First-principles data

the Wannier-Mott model (on r2SCAN's masses and permittivity) run on NaCdCl₃ [Pnma] finished: Wannier-Mott exciton binding energy = 0.600 eV, Wannier-Mott exciton radius = 4.1 Å
the Wannier-Mott model (on r2SCAN's masses and permittivity) run on CaGa₂P₂ [P6₃/mmc] finished: Wannier-Mott exciton binding energy = 0.0101 eV, Wannier-Mott exciton radius = 68.1 Å